| compound | symmetry | system | functional | remark | result |
|---|---|---|---|---|---|
| AlFeRuZr | F-43m | - | r2SCAN+SOC | - | net magnetic moment 0.22 μB/atom |
| B<sub>4</sub>CoNi<sub>7</sub> | Amm2 | uniaxial strain ε = +1% along [001] | DFT-r2SCAN | - | density of states within about 0.4 eV of the Fermi level 0.628 states/eV per atom; spin polarisation near the Fermi level -10.43 %; largest spin moment on one atom 1.200 μB |
| AgCuO<sub>3</sub>Sb | Pc | - | DFT-r2SCAN | doubtful | hole mass (harmonic mean over directions) 3.885 m_e |
| ZnMoF6 | R-3 | - | DFT-PBEsol | doubtful | extinction coefficient at 589 nm 0.001; extinction coefficient at 193 nm 0.594 |
| AsIn<sub>4</sub>NP<sub>2</sub> | P-4m2 | Pmm2-ordered, unlike-pair fraction 57% | HISS | doubtful: it includes the strain energy of another functional's geometry | energy relative to the Pmm2 order with 29% unlike pairs -4.717 meV/atom |
| Co<sub>2</sub>In<sub>2</sub>Ni | R3m | - | AM05 | doubtful: it includes the strain energy of another functional's geometry | formation energy 0.19 eV/atom |
| Fe4CoTl5 | P4/mmm | - | DFT (LDA) | - | density of states within about 0.2 eV of the Fermi level 1.158 states/eV per atom; spin polarisation near the Fermi level -51.49 %; largest spin moment on one atom 2.239 μB |
| PdFe8Pt | Cmmm | - | DFT-PBEsol | - | formation energy 0.06 eV/atom |